GaPbIO6 (P312) by DFT-HSE06 -> calculated electronic band gap 3.4 eV
Y5Ge3 (P63/mcm), As_Ge, substitution level 1/12 by DFT-r2SCAN -> mean density of states in a window of roughly ±0.4 eV centred on E_F 0.548 states/eV per atom
SiS2 (P21/c) by B1WC -> calculated widest DOS gap near the Fermi level E_F 4.080 eV, calculated E_gap (HOMO-LUMO) 4.080 eV
SrSnTeO6 (P312), (11-20) facet, 5.3 Å thick by DFT-HSE06 -> surface energy per unit area 1.1 J/m²
Ti2WNi (Fm-3m), Mo_Ti, substitution level 1/16 by DFT-PBEsol -> mean density of states in a window of roughly ±0.4 eV centred on E_F 0.690 states/eV per atom
CuGa5Te8 (C2) by DFT-HSE06 -> calculated widest DOS gap near the Fermi level E_F 0.858 eV, calculated E_gap (HOMO-LUMO) 0.858 eV
WPd4 (R-3m), (10-11) facet, 4.8 Å thick by DFT-r2SCAN -> average nearest-neighbor distance ⟨d_NN⟩ 2.621 angstrom, film thickness t from the outermost nuclear positions 4.622 angstrom, min. internuclear distance 2.538 angstrom
Mg8In (I4/mmm), Va_Mg^0 (next to 2 In and 10 Mg), supercell of 27 atoms by r²SCAN+D3(BJ) -> mean density of states in a window of roughly ±0.4 eV centred on E_F 0.396 states/eV per atom
RbLiTeCl6 (P312), (11-20) surface, 6.6 Å film by DFT-PBEsol -> E_vac − E_CBM 5.1 eV
TaNb2Si6 (C222) by PET-OMat-S (machine-learned potential) -> lowest q = 0 optical phonon frequency ν_opt (minus sign if imaginary) 125.5 cm-1
ordered MoS1.5Te0.5 (C2/m), sheet, 1-layer slab by HLE17 (remark: doubtful) -> E_vac − E_CBM 4.8 eV
Hf2Ge (I4/mcm), Be_Ge, 12.5% Be doping by DFT-HSE06 -> mean density of states in a window of roughly ±0.4 eV centred on E_F 0.423 states/eV per atom
ordered AlP0.5As0.5 (Pmn21), (100) facet, 5.9 Å thick by DFT-r2SCAN -> calculated lowest direct band-gap energy E_dir 1.692 eV
Hf2Zr2S3Se5 (Pm), Ta_Zr (next to 1 S and 5 Se), substitution level 1/4 by MS1 (remark: doubtful: it includes the strain energy of another functional's geometry) -> ΔE_sub 2.3 eV
Cr3Co (Immm) by DFT-r2SCAN (remark: doubtful) -> average volume per atom 11 Å3/atom
Nb4NiInC2 (P-6m2), (11-20) facet, 6.2 Å thick by HISS (remark: doubtful: it includes the strain energy of another functional's geometry) -> surface energy per unit area 2.5 J/m²